Calculated properties

Within r2SCAN+U, MnO₅Sr₂Y [#51] is found to have an enthalpy of formation of -2.98 eV per atom.

Within r²SCAN, TcZr [#221] is found to have an enthalpy of formation of -0.40 eV per atom.

Within r²SCAN, MnTiTe2 [R-3m] is found to have an enthalpy of formation of -0.57 eV per atom.

Within r2SCAN+rVV10, FeH₂Mg₂O₅ [#194] is found to have a magnetization allowing for noncollinear spins of 0.00 T and a net magnetisation per magnetic atom with non-collinear spins allowed of 0.00 μB.

Mo₅N₆ [#182] was studied in r2SCAN+rVV10, where its enthalpy of formation equals -0.67 eV per atom.

Within r²SCAN, Mn₂Nb₃Pd [#141] is found to have a largest atomic magnetic moment of 3.38 μB, a magnetization of 0.00 T, an absolute value of the spin polarization at EF of 0.00 % and an energy advantage of parallel spin alignment over the best alternative arrangement of -126 meV per magnetic atom.

Bi₃CaMg₅ [#10] was studied in r²SCAN, where its density equals 5.11 g/cm^3, its formation energy ΔEcp relative to the most competing phases equals 37 meV/atom, its crystal binding energy relative to isolated atoms equals 2.39 eV per atom and its DOS at the Fermi level equals 0.10 per eV per atom.

CuGa₂RhS₅ [#1] was studied in r²SCAN, where its calculated band gap equals 1.03 eV.

LiS₆Sc₂Zn₃ [#156] was studied in r2SCAN+rVV10 (remark: the magnetic order is undecided), where its largest atomic magnetic moment equals 0.12 μB, its magnetization equals 0.02 T and its absolute value of the spin polarization at EF equals 33 %.

Within r2SCAN+U, NFO [#74] is found to have an energy advantage of parallel spin alignment over the best alternative arrangement of -187 meV per magnetic atom.

As measured, Ni2SiO4 (Pnma) has a formation enthalpy of -335.85 kcal/mol, or -2.0806 eV/atom (298 K). Within r2SCAN+U, nickel(II) orthosilicate [#186] is found to have an enthalpy of formation of -2.02 eV per atom.

Within r2SCAN+rVV10, LaZrF7 [C2/m] is found to have an enthalpy of formation of -4.12 eV per atom.

The (110) surface of BaPb2MgCd4O8 [I4/mmm] was studied in r²SCAN (remark: perhaps lowered by a distortion), where its surface energy per unit area equals 0.28 J/m^2.

Ge₂KLi [#122] was studied in r²SCAN, where its net magnetic moment μ equals 0.00 μ_B/atom.

Within r²SCAN, W2Be2C3 [P63/mmc] is found to have a bulk modulus B of 322 GPa.

Bi₃O₇W [#1] was studied in r2SCAN+U (remark: with spin-orbit coupling), where its formation energy ΔEcp relative to the most competing phases equals 91 meV/atom.

Within r²SCAN, CrHfSn₂ [#65] is found to have a net magnetic moment μ of 0.00 μ_B/atom.

Al₃N₄Y [#29] was studied in r²SCAN, where its enthalpy of formation equals -1.66 eV per atom.

Within HSE06, CoNSr [#63] is found to have a cell volume per atom of 19.6 Å³ per atom.

F₃In₂ [#12] was studied in r2SCAN+rVV10, where its enthalpy of formation equals -2.26 eV per atom.

Within r²SCAN, Ce₃ErEuN₅ [#2] (remark: 4f moments left out) is found to have an absolute value of the spin polarization at EF of 79 % and an energy advantage of parallel spin alignment over the best alternative arrangement of 4 meV per magnetic atom.

Within r2SCAN+rVV10, BiMoSbSe5 [P1] is found to have a cell volume per atom of 27.4 Å³ per atom.

Within r²SCAN, O₅Sc₂Ti [#62] is found to have an enthalpy of formation of -3.63 eV per atom.

Within r2SCAN+rVV10, C₃H [#166] is found to have a density of 2.55 g/cm^3, a formation energy ΔEcp relative to the most competing phases of 59 meV/atom and a crystal binding energy relative to isolated atoms of 6.39 eV per atom.